Relaxed structures from a DFT study of interstitial O near the interface of amorphous HfO2 on amorphous SiO2

They can include metastable forms and reference structures, such as a clean host or a free molecule. Learned potentials proposed many of the starting structures, and made any amorphous part.

A periodic cell (Hf40O151Si35), relaxed in r2SCAN:
226
Lattice="11 0 0 0 11 0 0 0 24.3671" pbc="T T T"
O 6.998 3.697 0.062
Si 7.962 2.383 0.178
Hf 8.031 7.364 0.155
Hf 3.307 10.765 0.207
O 1.19 3.256 0.554
O 0.797 8.737 0.594
O 6.993 1.268 0.919
Hf 4.329 7.606 0.89
O 9.279 2.811 1.069
Hf 10.584 4.612 1.139
O 6.242 8.023 1.227
O 1.642 0.266 1.266
O 9.027 8.722 1.407
Hf 10.81 10.421 1.405
O 8.713 5.833 1.49
Hf 7.245 10.09 1.477
O 3.978 0.901 1.856
O 3.442 9.281 1.867
O 8.982 0.154 1.98
Hf 2.219 2.1 2.061
O 0.653 5.859 2.272
O 4.152 3.386 2.515
O 3.447 6.709 2.463
Hf 5.642 1.961 2.687
O 0.142 1.37 2.882
O 5.825 10.799 2.923
O 7.363 3.02 2.971
O 0.19 9.14 3.015
Hf 9.226 1.886 3.103
O 9.813 4.119 3.222
Hf 7.903 4.973 3.21
Hf 1.623 7.633 3.202
O 7.534 9.143 3.308
O 1.497 3.441 3.406
Hf 9.326 8.283 3.415
Hf 3.719 10.456 3.489
O 5.984 5.509 3.628
Hf 4.017 5.096 3.666
O 2.533 1.005 3.911
Hf 0.392 4.978 4.325
O 8.347 6.664 4.335
O 8.173 0.599 4.367
O 10.919 7.093 4.395
O 2.75 8.754 4.453
O 5.358 1.69 4.625
O 2.197 5.975 4.577
Hf 6.665 10.109 4.849
Hf 1.128 1.968 5.003
O 10.008 2.318 5.164
O 4.675 10.18 5.214
O 3.892 3.883 5.311
O 9.285 9.089 5.317
O 7.65 4.419 5.446
O 6.152 8.175 5.445
O 4.487 6.288 5.566
O 0.298 0.153 5.694
Hf 6.554 6.223 5.705
O 1.287 3.872 5.818
O 10.19 5.288 6.026
Hf 9.213 0.325 6.072
Hf 4.126 8.367 6.12
Hf 9.848 7.294 6.218
Hf 4.466 2.204 6.337
O 2.442 1.642 6.614
Hf 9.093 3.609 6.573
Hf 2.771 5.151 6.576
O 7.306 10.641 6.697
O 8.066 6.795 7.061
O 0.486 8.029 7.119
O 8.395 1.821 7.152
Hf 0.836 10.07 7.247
O 2.787 9.71 7.344
O 4.901 0.559 7.527
O 3.181 7.013 7.455
O 5.941 2.884 7.585
O 9.81 10.312 7.77
O 3.447 3.687 7.932
O 5.096 8.745 7.88
O 0.027 3.04 8.008
O 1.278 5.5 8.017
O 5.861 5.765 8.053
Hf 6.784 0.975 8.222
Hf 1.851 2.245 8.507
O 8.818 4.237 8.488
O 0.907 0.462 8.7
Hf 1.695 7.403 8.788
Hf 7.817 6.033 8.948
Hf 4.04 10.332 8.938
Hf 5.138 4.008 9.23
Hf 10.853 4.627 9.227
O 9.826 6.501 9.211
Hf 4.921 7.367 9.322
O 3.353 1.263 9.499
O 8.453 1.124 9.644
O 0.449 8.944 9.565
O 6.11 10.44 9.581
O 3.206 8.482 9.662
Hf 10.107 10.818 9.735
O 6.95 7.598 9.794
O 3.836 5.778 9.919
O 5.993 2.2 10.045
O 6.895 4.628 10.19
O 1.417 3.541 10.273
O 1.103 6.264 10.488
Hf 8.006 2.914 10.573
O 9.082 9.277 10.649
O 9.865 3.721 10.901
Hf 10.426 7.675 10.857
O 4.024 3.632 11.005
Hf 7.067 9.342 10.979
O 10.844 0.932 11.144
O 5.138 8.32 11.299
O 3.922 10.574 11.277
Hf 4.233 1.656 11.377
Hf 2.647 5.066 11.461
O 8.962 6.637 11.824
Hf 0.301 2.637 11.901
Si 4.196 9.291 12.221
O 7.328 10.872 12.156
O 2.403 1.889 12.309
O 7.887 2.41 12.434
O 0.367 7.872 12.544
O 5.451 1.573 12.915
Si 7.013 1.174 13.045
O 1.144 4.365 12.978
O 3.569 5.866 13.031
O 7.271 8.188 12.975
O 2.927 8.692 13.03
Si 8.399 7.015 13.267
O 5.216 9.708 13.451
Si 1.915 1.469 13.829
O 0.377 1.916 13.778
O 2.127 10.912 14.045
O 7.725 5.792 14.071
Si 0.078 7.621 14.099
O 9.785 4.244 14.181
Si 6.191 8.639 14.164
O 9.467 7.713 14.275
Si 0.369 4.62 14.425
Si 4.388 5.998 14.416
Si 2.307 9.368 14.385
O 5.401 7.279 14.463
O 7.441 0.865 14.572
O 5.157 4.585 14.65
O 0.563 6.2 14.673
O 2.841 2.29 14.851
O 0.899 8.762 14.879
Si 8.493 4.732 15.039
O 7.08 9.338 15.319
O 7.42 3.587 15.469
O 3.314 9.212 15.64
O 0.726 3.912 15.834
O 3.506 6.212 15.776
Si 7.658 10.822 15.762
Si 5.853 3.772 15.86
O 5.003 2.457 16.249
Si 3.438 2.07 16.336
O 9.199 10.894 16.277
O 9.053 5.462 16.371
O 3.176 0.557 16.781
O 0.306 1.435 16.848
O 6.788 0.257 17.046
Si 0.907 2.945 17.118
Si 3.321 9.999 17.051
O 5.943 4.686 17.24
Si 4.065 6.295 17.297
O 2.509 2.911 17.364
O 5.334 7.28 17.445
Si 10.003 0.666 17.463
O 4.723 9.792 17.749
O 4.574 4.784 17.794
Si 8.945 5.749 17.955
O 2.259 9.363 18.087
O 9.135 1.831 18.217
Si 6.117 10.38 18.206
O 7.707 6.658 18.317
O 2.901 6.777 18.29
O 0.171 3.461 18.475
O 10.254 6.545 18.482
Si 6.429 7.527 18.616
O 6.963 9.059 18.589
O 10.361 10.602 18.635
O 8.729 4.365 18.746
Si 9.683 3.117 19.053
Si 2.48 8.118 19.11
O 5.911 0.313 19.489
O 1.104 7.824 19.835
Si 10.603 7.277 19.88
O 5.816 7.132 20.064
Si 9.819 10.205 20.116
O 9.701 8.593 20.198
O 3.584 8.479 20.254
O 8.362 10.826 20.41
Si 6.953 0.553 20.683
O 9.637 2.872 20.668
O 7.143 2.138 20.817
O 10.457 6.195 21.087
Si 4.657 7.59 21.097
O 10.835 10.84 21.214
Si 8.325 2.877 21.629
O 3.86 6.311 21.69
O 7.799 4.354 22.011
O 6.286 10.976 22.027
O 5.385 8.493 22.256
Si 0.387 0.321 22.648
O 0.959 1.859 22.584
O 5.177 4.264 22.633
Si 10.642 6.576 22.657
O 1.016 7.493 22.657
O 2.566 4.113 22.761
Si 3.838 5.16 22.852
O 8.517 2.06 23.037
Si 6.122 9.729 23.009
O 1.696 10.279 22.96
Si 6.661 4.652 23.141
O 9.404 7.451 23.148
Si 1.949 2.795 23.49
O 6.748 6.178 23.578
Si 1.569 8.68 23.568
O 10.743 5.316 23.682
O 3.172 8.625 23.845
O 7.498 9.346 23.775
O 10.422 0.046 23.885
O 3.089 1.789 24.064
O 3.9 5.93 24.265
O 5.263 10.255 24.302

A periodic cell (Hf40O151Si35), relaxed in r2SCAN:
226
Lattice="11 0 0 0 11 0 0 0 24.3671" pbc="T T T"
O 7.051 3.685 0.111
Si 8.017 2.371 0.205
Hf 8.062 7.356 0.162
Hf 3.345 10.781 0.202
O 1.254 3.29 0.57
O 0.835 8.759 0.592
O 7.038 1.251 0.924
Hf 4.355 7.622 0.879
O 9.333 2.8 1.096
Hf 10.62 4.614 1.143
O 6.268 8.026 1.229
O 1.677 0.295 1.256
O 9.055 8.719 1.401
Hf 10.853 10.438 1.409
O 8.748 5.831 1.496
Hf 7.276 10.082 1.473
O 4.021 0.901 1.853
O 3.464 9.291 1.859
O 9.02 0.144 1.991
Hf 2.274 2.121 2.064
O 0.673 5.87 2.27
O 4.176 3.383 2.516
O 3.469 6.71 2.45
Hf 5.674 1.957 2.696
O 0.173 1.37 2.902
O 5.853 10.795 2.925
O 7.394 3.015 2.976
O 0.217 9.144 3.009
Hf 9.252 1.879 3.115
O 9.836 4.123 3.232
Hf 7.925 4.973 3.216
Hf 1.647 7.635 3.194
O 7.553 9.129 3.297
O 1.524 3.455 3.402
Hf 9.352 8.284 3.404
Hf 3.745 10.458 3.486
O 5.999 5.504 3.633
Hf 4.026 5.098 3.669
O 2.567 1.014 3.907
Hf 0.405 4.989 4.326
O 8.368 6.666 4.335
O 8.179 0.59 4.365
O 10.937 7.101 4.394
O 2.766 8.76 4.446
O 5.368 1.695 4.625
O 2.212 5.981 4.571
Hf 6.686 10.087 4.845
Hf 1.135 1.966 4.981
O 10.014 2.307 5.162
O 4.697 10.172 5.21
O 3.892 3.884 5.312
O 9.286 9.093 5.305
O 7.664 4.419 5.439
O 6.16 8.161 5.442
O 4.489 6.284 5.569
O 0.299 0.148 5.67
Hf 6.554 6.213 5.701
O 1.286 3.871 5.814
O 10.194 5.292 6.023
Hf 9.213 0.324 6.072
Hf 4.128 8.362 6.12
Hf 9.837 7.295 6.204
Hf 4.46 2.199 6.332
O 2.436 1.632 6.601
Hf 9.105 3.6 6.567
Hf 2.763 5.148 6.583
O 7.31 10.627 6.697
O 8.382 1.818 7.141
O 8.064 6.79 7.061
O 0.464 8.023 7.134
Hf 0.841 10.064 7.213
O 2.791 9.712 7.322
O 3.145 7.019 7.439
O 4.893 0.55 7.521
O 5.928 2.875 7.585
O 9.817 10.291 7.753
O 3.429 3.678 7.926
O 5.087 8.727 7.883
O 0.005 3.03 7.988
O 1.257 5.493 8.031
O 5.83 5.756 8.049
Hf 6.777 0.955 8.216
Hf 1.831 2.227 8.488
O 8.8 4.229 8.471
O 0.903 0.436 8.679
Hf 1.668 7.396 8.803
Hf 7.787 6.015 8.938
Hf 4.028 10.331 8.932
Hf 5.117 3.989 9.225
Hf 10.822 4.609 9.226
O 9.772 6.462 9.297
Hf 4.897 7.353 9.324
O 3.337 1.27 9.491
O 8.44 1.091 9.632
O 3.183 8.481 9.65
O 0.416 8.91 9.602
O 6.095 10.422 9.578
Hf 10.098 10.756 9.726
O 6.929 7.566 9.816
O 3.781 5.775 9.908
O 5.969 2.181 10.039
O 6.875 4.607 10.177
O 1.393 3.516 10.255
O 1.067 6.255 10.507
Hf 7.98 2.886 10.553
O 9.05 9.231 10.653
O 9.843 3.675 10.873
Hf 10.402 7.645 10.926
O 4.002 3.627 10.997
Hf 7.045 9.329 10.99
O 10.845 0.873 11.122
O 3.884 10.574 11.245
O 5.112 8.31 11.284
Hf 4.204 1.656 11.383
Hf 2.582 5.041 11.429
Hf 0.276 2.59 11.871
O 9.008 6.622 12.013
O 7.342 10.879 12.132
Si 4.173 9.296 12.19
O 2.382 1.905 12.342
O 7.861 2.421 12.419
O 0.368 7.958 12.587
O 5.441 1.551 12.902
O 0.968 4.361 12.937
Si 7.009 1.171 13.028
O 3.439 5.889 12.996
O 7.256 8.208 13.004
O 2.933 8.696 13.03
Si 8.415 7.102 13.414
O 5.213 9.746 13.386
Si 1.849 1.454 13.844
O 0.31 1.901 13.753
O 2.006 10.884 14.008
Si 0.072 7.666 14.136
Si 6.129 8.66 14.147
O 9.578 4.197 14.273
O 7.728 5.976 14.347
O 9.477 7.907 14.35
Si 0.183 4.594 14.381
Si 4.266 6.046 14.367
O 5.306 7.309 14.388
Si 2.338 9.376 14.391
O 7.485 0.875 14.545
O 5.018 4.627 14.627
O 0.381 6.172 14.633
O 2.76 2.231 14.909
O 1.016 8.666 14.972
Si 8.391 4.783 15.233
O 6.986 9.357 15.327
O 3.432 9.361 15.583
O 0.652 3.876 15.745
O 3.404 6.327 15.733
Si 7.639 10.819 15.736
O 7.173 3.845 15.782
Si 5.556 3.967 16.014
O 9.174 10.774 16.278
Si 3.289 2.08 16.428
O 4.842 2.548 16.378
O 9.206 5.336 16.532
O 0.204 1.42 16.825
O 2.991 0.575 16.906
O 6.78 0.345 16.99
Si 0.727 2.963 17.067
Si 3.33 10.019 17.056
O 5.054 4.943 17.231
Si 4.135 6.289 17.188
O 2.323 2.96 17.403
O 5.196 7.494 17.433
Si 9.974 0.559 17.459
O 4.71 9.991 17.81
O 7.601 6.803 17.862
Si 8.978 6.028 17.956
O 2.346 9.135 17.98
Si 6.141 10.513 18.195
O 9.051 1.631 18.259
O 10.835 3.527 18.309
O 3.02 6.534 18.34
O 10.213 6.908 18.471
Si 6.408 7.646 18.497
O 6.965 9.166 18.565
O 10.4 10.52 18.636
O 8.043 3.851 18.659
Si 9.442 3.023 19.003
Si 2.606 7.948 19.059
O 8.823 4.989 19.246
O 6 0.444 19.477
Si 10.703 7.372 19.946
O 1.247 7.748 19.85
O 5.978 7.124 19.979
O 3.726 8.391 20.161
Si 9.886 10.271 20.164
O 9.863 8.677 20.405
O 8.412 10.853 20.461
O 9.593 2.851 20.625
Si 6.993 0.571 20.721
O 7.121 2.146 20.957
Si 4.796 7.531 21.031
O 10.522 6.216 21.074
O 10.903 10.995 21.194
O 4.006 6.245 21.618
Si 8.355 2.884 21.675
O 6.279 10.918 22
O 7.858 4.366 22.074
O 5.463 8.428 22.228
O 0.999 1.907 22.619
Si 0.431 0.373 22.663
O 2.618 4.132 22.749
O 5.228 4.221 22.691
Si 10.682 6.567 22.656
O 1.042 7.509 22.665
Si 3.906 5.156 22.834
Si 6.154 9.684 22.997
O 1.726 10.306 22.954
O 8.6 2.069 23.074
Si 6.705 4.637 23.193
O 9.427 7.412 23.151
Si 2.008 2.83 23.505
O 6.759 6.164 23.624
Si 1.6 8.703 23.562
O 10.796 5.304 23.678
O 3.204 8.649 23.828
O 7.535 9.333 23.769
O 10.459 0.058 23.884
O 3.143 1.814 24.071
O 3.923 5.969 24.222
O 5.29 10.218 24.285

A periodic cell (Hf40O151Si35, charge +1, net moment 1 μB), relaxed in r2SCAN:
226
Lattice="11 0 0 0 11 0 0 0 24.3671" pbc="T T T"
O 6.984 3.682 0.07
Hf 8.006 7.366 0.133
Si 7.956 2.373 0.17
Hf 3.269 10.752 0.221
O 0.761 8.699 0.546
O 1.167 3.262 0.605
O 6.997 1.252 0.923
Hf 4.308 7.595 0.898
O 9.272 2.807 1.069
Hf 10.54 4.624 1.115
O 6.218 8.026 1.236
O 1.587 0.256 1.282
Hf 10.779 10.347 1.34
O 9.017 8.713 1.402
O 8.695 5.821 1.471
Hf 7.237 10.088 1.475
O 3.941 0.882 1.881
O 3.391 9.26 1.886
O 9.003 0.143 1.985
Hf 2.191 2.081 2.091
O 0.626 5.834 2.301
O 4.123 3.37 2.519
O 3.419 6.695 2.484
Hf 5.626 1.955 2.677
O 0.167 1.456 2.947
O 5.814 10.799 2.925
O 7.354 3.001 2.973
O 0.19 9.12 2.997
Hf 9.222 1.879 3.101
O 9.794 4.111 3.223
Hf 7.871 4.963 3.187
Hf 1.633 7.642 3.236
O 7.532 9.149 3.307
Hf 9.316 8.277 3.417
Hf 3.717 10.439 3.497
O 1.557 3.451 3.558
O 5.954 5.488 3.626
Hf 3.986 5.075 3.665
O 2.509 0.958 3.927
Hf 0.345 4.999 4.3
O 8.33 6.651 4.303
O 8.176 0.593 4.375
O 10.913 7.102 4.41
O 2.754 8.746 4.487
O 5.341 1.707 4.618
O 2.176 5.957 4.625
Hf 6.668 10.116 4.849
Hf 1.089 1.877 5.016
O 10 2.308 5.182
O 4.677 10.194 5.228
O 3.858 3.894 5.335
O 9.267 9.069 5.328
O 7.635 4.419 5.428
O 6.156 8.184 5.451
O 4.484 6.307 5.576
O 0.279 0.098 5.706
Hf 6.561 6.228 5.693
O 1.279 3.846 5.863
O 10.197 5.278 6.01
Hf 9.196 0.312 6.095
Hf 4.149 8.395 6.145
Hf 9.867 7.305 6.236
Hf 4.468 2.203 6.341
O 2.446 1.631 6.614
Hf 9.068 3.609 6.558
Hf 2.841 5.218 6.609
O 7.294 10.653 6.701
O 8.076 6.78 7.045
O 0.509 8.04 7.119
O 8.409 1.821 7.177
Hf 0.826 10.076 7.306
O 2.779 9.712 7.391
O 4.899 0.574 7.544
O 3.257 7.03 7.517
O 5.947 2.894 7.583
O 0.108 3.145 7.812
O 9.792 10.298 7.792
O 3.458 3.702 7.938
O 5.118 8.776 7.898
O 1.3 5.547 7.971
O 5.875 5.769 8.051
Hf 6.781 0.989 8.239
Hf 1.894 2.253 8.517
O 8.861 4.249 8.475
O 0.841 0.542 8.704
Hf 1.719 7.436 8.8
Hf 7.828 6.043 8.945
Hf 4.067 10.333 8.969
Hf 5.152 4.016 9.241
Hf 10.873 4.669 9.194
O 9.85 6.527 9.172
Hf 4.935 7.371 9.323
O 3.352 1.264 9.505
O 0.47 8.973 9.554
O 6.131 10.459 9.596
O 8.458 1.149 9.657
O 3.224 8.49 9.691
O 6.969 7.613 9.777
Hf 10.081 10.845 9.761
O 3.861 5.78 9.932
O 5.997 2.214 10.05
O 1.404 3.532 10.219
O 6.914 4.637 10.183
O 1.104 6.254 10.449
Hf 8.016 2.929 10.596
O 9.091 9.281 10.66
Hf 10.429 7.687 10.846
O 9.886 3.729 10.858
O 4.018 3.633 11.007
Hf 7.075 9.345 11
O 10.83 0.929 11.181
O 5.155 8.324 11.292
O 3.945 10.581 11.279
Hf 4.24 1.661 11.398
Hf 2.663 5.076 11.477
O 8.959 6.639 11.781
Hf 0.308 2.646 11.899
Si 4.211 9.291 12.221
O 7.352 10.887 12.155
O 2.4 1.898 12.3
O 7.903 2.423 12.451
O 0.391 7.829 12.519
O 5.469 1.581 12.916
O 1.156 4.375 12.962
O 3.586 5.874 13.03
O 7.281 8.182 12.965
O 2.934 8.698 13.015
Si 7.03 1.179 13.059
Si 8.405 6.999 13.238
O 5.238 9.703 13.444
Si 1.917 1.476 13.828
O 0.383 1.939 13.775
O 7.731 5.771 14.029
O 2.122 10.916 14.021
Si 0.092 7.606 14.081
O 9.799 4.25 14.167
O 9.481 7.689 14.237
Si 6.209 8.634 14.168
Si 0.383 4.618 14.425
Si 4.403 5.996 14.424
Si 2.305 9.374 14.37
O 5.418 7.276 14.466
O 7.444 0.863 14.582
O 5.164 4.578 14.642
O 0.588 6.197 14.671
O 2.855 2.289 14.842
O 0.893 8.768 14.845
Si 8.498 4.73 15.022
O 7.104 9.334 15.314
O 7.428 3.582 15.453
O 3.311 9.213 15.62
O 0.737 3.908 15.83
O 3.517 6.208 15.777
Si 7.682 10.815 15.767
Si 5.862 3.763 15.853
O 5.017 2.443 16.238
Si 3.449 2.064 16.331
O 9.04 5.478 16.349
O 9.23 10.895 16.254
O 3.171 0.553 16.768
O 0.325 1.435 16.844
Si 3.33 9.994 17.036
O 6.834 0.24 17.067
Si 0.922 2.944 17.12
O 5.95 4.681 17.23
Si 4.063 6.277 17.304
O 2.524 2.913 17.357
Si 10.02 0.664 17.452
O 5.322 7.271 17.471
O 4.746 9.795 17.704
O 4.581 4.764 17.786
Si 8.94 5.751 17.939
O 2.279 9.346 18.075
O 9.151 1.827 18.208
Si 6.128 10.368 18.21
O 7.698 6.644 18.324
O 2.888 6.748 18.291
O 0.185 3.459 18.476
O 10.247 6.556 18.458
Si 6.422 7.509 18.638
O 6.952 9.042 18.621
O 10.361 10.593 18.621
O 8.74 4.36 18.721
Si 9.692 3.116 19.043
Si 2.479 8.1 19.099
O 5.903 0.303 19.489
O 1.097 7.825 19.821
Si 10.595 7.281 19.859
O 5.816 7.106 20.089
Si 9.817 10.208 20.102
O 3.582 8.456 20.248
O 9.698 8.597 20.197
O 8.363 10.832 20.41
Si 6.947 0.549 20.679
O 9.629 2.878 20.661
O 7.131 2.135 20.817
O 10.435 6.193 21.064
Si 4.648 7.574 21.105
O 10.845 10.852 21.19
Si 8.316 2.875 21.62
O 3.846 6.304 21.715
O 7.784 4.348 22.018
O 6.281 10.973 22.028
O 5.363 8.487 22.267
Si 0.375 0.321 22.631
O 0.938 1.862 22.62
Si 10.629 6.572 22.629
O 1.008 7.485 22.617
O 5.157 4.247 22.651
O 2.544 4.11 22.801
Si 3.823 5.15 22.87
O 8.514 2.06 23.033
Si 6.091 9.733 23.009
O 1.688 10.279 22.96
Si 6.644 4.636 23.145
O 9.394 7.441 23.145
Si 1.923 2.798 23.53
Si 1.56 8.665 23.533
O 6.727 6.163 23.588
O 10.741 5.316 23.665
O 10.392 0.018 23.85
O 7.468 9.346 23.786
O 3.154 8.616 23.853
O 3.051 1.79 24.123
O 3.89 5.918 24.288
O 5.226 10.264 24.3

A periodic cell (Hf40O151Si35, net moment 2 μB), relaxed in r2SCAN:
226
Lattice="11 0 0 0 11 0 0 0 24.3671" pbc="T T T"
O 7.032 3.708 0.08
Si 7.987 2.388 0.187
Hf 8.037 7.363 0.17
Hf 3.317 10.774 0.214
O 1.212 3.275 0.568
O 0.804 8.747 0.58
O 7.012 1.27 0.915
Hf 4.333 7.616 0.899
O 9.304 2.81 1.081
Hf 10.599 4.619 1.154
O 6.247 8.024 1.235
O 1.645 0.281 1.261
O 9.037 8.728 1.407
Hf 10.82 10.422 1.398
O 8.723 5.839 1.502
Hf 7.258 10.095 1.48
O 3.989 0.903 1.862
O 3.443 9.291 1.87
O 8.998 0.158 1.981
Hf 2.233 2.11 2.07
O 0.662 5.869 2.281
O 4.161 3.389 2.518
O 3.453 6.717 2.472
Hf 5.653 1.966 2.693
O 0.157 1.382 2.897
O 5.837 10.803 2.925
O 7.376 3.021 2.975
O 0.201 9.143 3.008
Hf 9.238 1.889 3.111
O 9.823 4.125 3.231
Hf 7.909 4.976 3.226
Hf 1.633 7.639 3.213
O 7.541 9.142 3.304
O 1.511 3.454 3.411
Hf 9.336 8.286 3.414
Hf 3.729 10.463 3.495
O 5.988 5.508 3.636
Hf 4.019 5.099 3.673
O 2.543 1.01 3.915
Hf 0.397 4.987 4.334
O 8.356 6.67 4.341
O 8.177 0.599 4.366
O 10.926 7.103 4.4
O 2.756 8.765 4.459
O 5.356 1.698 4.625
O 2.201 5.984 4.585
Hf 6.676 10.103 4.851
Hf 1.128 1.971 5.001
O 10.01 2.319 5.168
O 4.686 10.182 5.217
O 3.89 3.888 5.315
O 9.284 9.097 5.312
O 7.659 4.425 5.447
O 6.155 8.172 5.447
O 4.487 6.291 5.572
O 0.298 0.154 5.69
Hf 6.553 6.222 5.716
O 1.286 3.877 5.824
O 10.192 5.298 6.032
Hf 9.213 0.33 6.073
Hf 4.128 8.37 6.125
Hf 9.844 7.302 6.218
Hf 4.462 2.206 6.339
O 2.438 1.644 6.612
Hf 9.102 3.611 6.58
Hf 2.768 5.155 6.583
O 7.306 10.644 6.697
O 8.066 6.805 7.066
O 0.483 8.028 7.123
O 8.392 1.825 7.151
Hf 0.835 10.07 7.243
O 2.787 9.714 7.342
O 4.898 0.562 7.528
O 3.173 7.02 7.454
O 5.937 2.889 7.582
O 9.806 10.304 7.762
O 3.441 3.688 7.932
O 5.096 8.746 7.884
O 0.012 3.049 8.001
O 1.276 5.502 8.031
O 5.857 5.771 8.046
Hf 6.779 0.978 8.223
Hf 1.839 2.248 8.5
O 8.809 4.244 8.486
O 0.892 0.47 8.686
Hf 1.691 7.407 8.796
Hf 7.813 6.04 8.949
Hf 4.037 10.333 8.938
Hf 5.131 4.008 9.228
Hf 10.84 4.631 9.231
O 9.815 6.5 9.24
Hf 4.921 7.366 9.323
O 3.337 1.262 9.492
O 8.444 1.126 9.644
O 0.445 8.948 9.566
O 6.106 10.447 9.588
O 3.204 8.482 9.661
Hf 10.095 10.815 9.727
O 6.952 7.603 9.8
O 3.827 5.779 9.919
O 5.982 2.202 10.038
O 6.883 4.635 10.188
O 1.403 3.541 10.266
O 1.098 6.279 10.508
Hf 7.985 2.917 10.573
O 9.072 9.277 10.645
O 9.848 3.716 10.893
Hf 10.429 7.688 10.879
O 4.008 3.624 10.991
Hf 7.064 9.354 10.991
O 10.845 0.92 11.13
O 5.139 8.317 11.284
O 3.9 10.567 11.26
Hf 4.205 1.652 11.375
Hf 2.635 5.057 11.456
Hf 0.281 2.631 11.887
O 8.992 6.657 11.885
Si 4.189 9.283 12.198
O 7.344 10.888 12.166
O 2.382 1.892 12.315
O 7.854 2.435 12.437
O 0.356 7.966 12.563
O 5.428 1.555 12.899
Si 6.995 1.188 13.047
O 1.08 4.358 12.962
O 3.579 5.819 13.022
O 7.266 8.214 12.983
O 2.94 8.656 13.012
Si 8.411 7.069 13.311
O 5.212 9.72 13.415
Si 1.861 1.428 13.813
O 0.331 1.896 13.758
O 2.051 10.862 13.972
O 7.731 5.867 14.136
Si 0.07 7.658 14.111
O 9.698 4.2 14.214
Si 6.165 8.653 14.16
O 9.464 7.814 14.303
Si 0.287 4.612 14.4
Si 4.38 5.98 14.417
O 5.383 7.285 14.444
Si 2.333 9.347 14.366
O 7.425 0.913 14.582
O 0.475 6.193 14.616
O 5.141 4.593 14.759
O 2.773 2.206 14.877
O 0.973 8.701 14.938
Si 8.447 4.773 15.1
O 7.038 9.378 15.319
O 3.409 9.288 15.57
O 7.303 3.79 15.689
O 3.445 6.283 15.735
O 0.719 3.932 15.8
Si 7.648 10.851 15.756
Si 5.704 3.867 16.147
O 4.904 2.418 16.258
O 9.194 10.913 16.268
Si 3.34 2.007 16.37
O 9.166 5.477 16.373
O 0.265 1.487 16.839
O 3.011 0.516 16.866
Si 3.329 9.957 17.038
O 6.819 0.297 17.066
Si 0.868 2.995 17.102
Si 4.126 6.232 17.208
O 4.994 4.852 17.289
O 2.469 2.938 17.373
Si 9.983 0.694 17.458
O 5.225 7.399 17.458
O 6.346 3.108 17.848
O 4.726 9.906 17.762
Si 8.907 5.766 17.933
O 2.327 9.108 17.975
O 7.557 6.578 18.096
O 9.113 1.851 18.229
Si 6.146 10.408 18.216
O 3.003 6.505 18.34
O 0.12 3.532 18.445
O 10.14 6.608 18.525
Si 6.397 7.544 18.566
O 6.977 9.058 18.557
O 10.369 10.632 18.625
O 8.669 4.387 18.743
Si 9.653 3.152 19.047
Si 2.552 7.91 19.051
O 5.958 0.309 19.521
O 1.169 7.659 19.782
Si 10.629 7.27 19.907
O 5.893 7.113 20.049
Si 9.872 10.243 20.123
O 3.631 8.383 20.181
O 9.821 8.635 20.25
O 8.4 10.821 20.433
Si 6.998 0.558 20.71
O 9.649 2.918 20.662
O 7.178 2.145 20.831
O 10.449 6.19 21.108
Si 4.714 7.563 21.073
O 10.885 10.914 21.196
Si 8.35 2.899 21.641
O 3.929 6.29 21.69
O 7.81 4.371 22.021
O 6.326 10.996 22.055
O 5.406 8.512 22.216
O 0.977 1.886 22.602
O 1.019 7.515 22.641
Si 0.413 0.348 22.653
O 5.196 4.242 22.669
Si 10.651 6.585 22.673
O 2.586 4.127 22.769
Si 3.868 5.158 22.867
O 8.552 2.082 23.045
Si 6.135 9.73 23.008
O 1.716 10.297 22.958
Si 6.678 4.655 23.161
O 9.411 7.454 23.165
Si 1.972 2.814 23.507
O 6.749 6.186 23.584
Si 1.583 8.693 23.559
O 10.767 5.33 23.699
O 3.183 8.63 23.842
O 7.505 9.339 23.782
O 10.436 0.052 23.874
O 3.109 1.804 24.076
O 3.913 5.939 24.273
O 5.267 10.247 24.298
